DFT results

## a free-standing (0001) film of 6 cation layers cut from α (corundum, R-3c) Ga2O3, indexed on a 5.0 × 5.0 × 13.4 Å cell, with 2 H2O taken up on each face per 22 Å² cell
one-shot HSE06 on r2SCAN+rVV10 orbitals and geometries results
remark: not checked against measurements; some molecules are loosely bound and turn easily; sensitive to the arrangement of H; the k-mesh can miss a band edge
IP (average of both sides): 8.13 eV
EA (average of both surfaces): 3.26 eV
calculated band gap Eg (counting any surface states): 4.87 eV

## gas-phase reaction of Ir(acac)(CO)₂ with BH₃ to give IrH(CO)₂ and BH₂OC(CH₃)(CHC(CH₃)(O)) by ligand exchange, acac: acetylacetonate
PW6B95-D3(BJ)//ωB97X-D3(BJ) results
remark: not checked against measurements
ΔHTS (298 K, singlet, step 1 of 2, vs. separated reactants): -22.5 kJ/mol

## m-zirconium oxide, As substituting for Zr (As_Zr), spin-1/2 center with charge 0 and roughly C1 symmetry
PBEsol on HSE06 geometries results
remark: this charge is never the stable one
sum of As atomic spin populations: 0.31 electrons
sum of O atomic spin populations: 0.66 electrons
sum of Zr atomic spin populations: 0.04 electrons

## the gas-phase abstraction Rh(MeCp)(chd) + H → Rh(cyclo[C(CH2)CHCHCHCH])(chd) + H2, chd: 1,3-cyclohexadiene
transition-state theory with Eckart tunneling on ωB97M-V//ωB97X-D3(BJ) results
remark: not checked against measurements
log10(k∞/cm³ molecule⁻¹ s⁻¹) at 100 °C: -15.1
log10(k∞/cm³ molecule⁻¹ s⁻¹) at 200 °C: -14.3
log10(k∞/cm³ molecule⁻¹ s⁻¹) at 300 °C: -13.8
log10(k∞/cm³ molecule⁻¹ s⁻¹) at 400 °C: -13.4

## gas-phase reaction Mo(OH)6 → Mo(OH)5 + OH
a collision-limit estimate on ωB97M(2)//PBE0-D3(BJ) results
remark: not checked against measurements
upper limit of log10 k∞ (k∞ in s⁻¹) at 200 °C: -5.4
upper limit of log10 k∞ (k∞ in s⁻¹) at 300 °C: -1.1
upper limit of log10 k∞ (k∞ in s⁻¹) at 400 °C: 1.9

## gaseous SiF3Cl⁺, doublet, cation of: chlorotrifluorosilane
ωB97X-D3(BJ) results
ZPE: 0.291 eV
lowest harmonic frequency: 117 cm^-1
highest harmonic vibrational frequency: 1128 cm^-1

## monoclinic InGaZnO₄ (IGZO) (#10), O-Ga pair (Oᵢ–Ga_Zn), Ga and Zn ordered in rows, charge -1, C1 symmetry, local vibrational mode: the only one found about its light atoms
PBEsol at r2SCAN's lattice results
remark: its lab check passed, but had no case like this; further local modes may be missing
harmonic vibrational frequency: 893 cm^-1

## amorphous gallium zinc oxide (Ga:Zn = 1:1 in atomic ratio) with interstitial hydrogen, 162-atom supercell, sample 3
DFT-r2SCAN results
remark: a learned potential made the glass; the activation energy is too high, to judge by measurements
migration energy for long-range transport measured from the global-minimum site, charge state +1: 1.34 eV

## methylated a-SiO₂ (SiOCH model) with 2.8 Si-CH₃ and 1.4 OH per nm², bis(2,4-dimethylpentadienyl)ruthenium adsorbed on a full inhibitor layer of acetic acid (bound by AcOH + OH* → C2H3O2* + H2O; 0.7 per nm²), 1.45 nm² of surface per supercell
r2SCAN+rVV10 results
remark: one patch of a glass that a learned potential made; the slab may have a lower form
shortest distance from the molecule's H to the surface's Si: 3.00 Å
height of the precursor Ru atom above the topmost heavy atom of the undisturbed layer: 2.1 Å
net Bader charge of the adsorbed molecule: 0.01 e

## pristine W(110), (cyclopentadienyl)tris(dimethylamido)hafnium adsorbed on a full inhibitor layer of hexafluoroacetylacetone (enol) (bound by Hhfac → C5HO2F6* + ½ H2; 2.0 per nm²), less one molecule per cell,, 1.48 nm² of surface per supercell
r2SCAN+rVV10 results
remark: not checked against measurements
molecular E_ads, negative for exothermic adsorption: -2.76 eV

## Ru(0001)-(2×2) with 0.25 ML of O in hcp sites, F atom (in a molecule with no bond to the surface; bonded to Cl; F-Cl 1.67 Å) of intact adsorbed ClF3, areal coverage of 0.99 per square nanometer
r2SCAN ΔSCF on r2SCAN+rVV10 geometries results
remark: not checked against measurements; partly dissociated, with a bond stretched by over 18%; at best metastable, as a reacted form is lower; a charge-transfer final state, so the main line may lie higher
shift in fluorine 1s binding energy, referred to the vacuum level by adding the adsorbate-free surface's work function, from that of Cl-bonded F lying 1.71 Å from its heavy neighbor in ClF₃ vapor: -3.54 eV
final-state (screening) part of the F 1s shift (relative to F bonded to Cl in gaseous ClF3, 1.71 Å from its heavy neighbour, after adding the adsorbate-free surface's work function): -4.38 eV

## CHC(C)O(ads) → CCO(ads) + CH(ads) on Mo(110)
harmonic transition-state theory on optB88-vdW//rev-vdW-DF2 results
remark: the same calculation in rev-vdW-DF2 missed its lab check on barriers
log10 of the forward rate coefficient in s⁻¹ at 200 °C: 7.9
log10 of the forward rate coefficient in s⁻¹ at 300 °C: 8.8
log10 of the forward rate coefficient in s⁻¹ at 400 °C: 9.5
log10 of the backward rate constant in site⁻¹ s⁻¹ at 300 °C and unit coverages: 0.7

## pair of neutral Mg and Os atoms in vacuum, lowest state found, impact parameter b = 0, vs. Ecm
scalar-relativistic Hartree-Fock results
remark: not checked against measurements
distance of closest approach at 300 eV: 0.775 Å
distance of closest approach at 1000 eV: 0.546 Å
distance of closest approach at 3000 eV: 0.3777 Å

## Co substituting for Si at the Σ11 (113)[1-10] symmetric tilt grain boundary in fluorite CoSi2, 1.07 solute atoms per nm²
DFT-r2SCAN results
remark: not checked against measurements
energy of segregation from the same kind of site in bulk CoSi₂ to the most stable site (negative if bound): -0.90 eV

## the asymmetric 48.2° grain boundary (5 -7 1)/(-1 -1 1) (Σ15) in fcc Al
DFT-r2SCAN results
circumradius of the largest empty Delaunay sphere through the nuclei: 2.20 Å

## (10-11)-oriented, silicon-terminated hexagonal MoSi₂ with an atomic hydrogen overlayer, slab area 1.07 × 10⁻¹⁴ cm² per cell
rev-vdW-DF2 results
remark: the surface itself rearranges
work function of the adsorbate-covered surface at 23.4 per nm²: 4.23 eV
average net Bader charge on each adsorbate at 23.4 nm^-2: -0.53 e